Within r²SCAN, YRhMoO6 (space group Pna21) is found to have a compression modulus of 176 GPa. The (221) surface of LiTiPt2 (space group Fm-3m) was studied in PBEsol, where its workfunction equals 4.19 eV. Mg2GeSe3 (space group P-3m1) was studied in r²SCAN, where its volume equals 21.3 Å³ per atom. Within r2SCAN+rVV10, Sr5PbGaN3 (space group Pnma) is found to have a volume of 23.3 Å³ per atom. Al2SnS4 (space group Fddd) was studied in r2SCAN+rVV10, where its volume equals 22.2 Å³ per atom. RhTaO4 (space group P2/c) was studied in HSEsol, where its volume equals 10.8 Å³ per atom. tetragonal strontium acetylide was studied in HSE06, where its computed smallest direct gap equals 3.80 eV. The (310) surface of Sr3SbI3 (space group I4132) was studied in r²SCAN, where its surface energy γ equals 0.28 J m⁻².